Computed values

DFT-HSE06 predicts that v_O in Hf₃TiO₈ (P1̄) (site 2i at 0.43 0.66 0.92) (remark: further charges may be stable) has a PL FWHM (300 K, hole capture, initial charge +1) of 0.71 eV.
r²SCAN with HSE06 band edges gives v_K in KTP-type potassium germanyl phosphate (site 4a at 0.11 0.19 0) (remark: further charges may be stable) a full width at half maximum of the emission band at 300 K for electron capture at charge 0 of 0.79 eV.
DFT-r2SCAN predicts that the (001) surface plane of Sr₂Au₃GaAl₄ (P4̄m2) (top layer Al, then AuGa) has a work function φ of 4.0 eV.
DFT-r2SCAN gives interstitial Mo (Moᵢ) diffusion in bixbyite indium sesquioxide (Ia3̄) (triply positive, unpaired electrons: 3) (remark: At the lowest form or the saddle a carrier is only weakly bound, and spreads over much of the supercell) a three-dimensional migration energy of 2.17 eV.
DFT-r2SCAN gives the Hᵢ–In_Hf pair in monoclinic hafnium dioxide (P2₁/c) a transition level ε(0/2−) measured from the VBM of 3.55 eV.
DFT-r2SCAN predicts that the (110) surface of MnFe3Al2 (Cmmm) (ending in half a plane of Fe over Al, Fe and Mn) has a work function φ of 4.2 eV.
r²SCAN+rVV10 with HSE06 band edges gives Li on Sr's site in SrSbS2F (P-1) (site 2i at 0.23 0.48 0.11, in the growth that favours it most) (remark: further charges may be stable) an E_f(q = 0, EF = E_VBM) of 1.87 eV and an E_f(q = -1, EF = E_VBM) of 2.57 eV.
DFT-r2SCAN gives the (001) surface plane of FeCo₃ (P4/mmm) (top layer Co, then Co and Fe) a work function φ of 4.4 eV.
DFT-r2SCAN predicts that the (101̄0) surface plane of Li₃DySb₂ (P3̄m1) (top layer Li (out of LiSb), then Sb (out of LiSb) and LiDy) has a surface formation energy of 0.8 J/m².
DFT-HSE06 gives I_Se in Rb₂Se₂ (P6̄2m) (remark: further charges may be stable) a transition level ε(+/0) measured from the VBM of 0.65 eV, a transition level ε(+/0) measured down from the CBM of 1.22 eV, a transition level ε(0/−) measured from the VBM of 0.77 eV and a transition level ε(0/−) measured down from the CBM of 1.11 eV.
r²SCAN with HSE06 band edges gives Ca_Na in tetragonal sodium tetrahydroborate (P4₂/nmc) a transition level ε(+/0) measured from the VBM of 6.44 eV, a transition level ε(+/0) measured down from the CBM of 1.18 eV, a transition level ε(0/−) measured from the VBM of 7.18 eV and a transition level ε(0/−) measured down from the CBM of 0.44 eV.
DFT-r2SCAN predicts that the (001) surface plane of Y₂Cu₂O₅ (Pnma) (top layer CuO₂, then Y₂CuO₃) has an O surface-atom displacement along the outward normal, referenced to the slab center of -0.16 Å and a Cu surface-atom displacement along the outward normal, referenced to the slab center of -0.38 Å.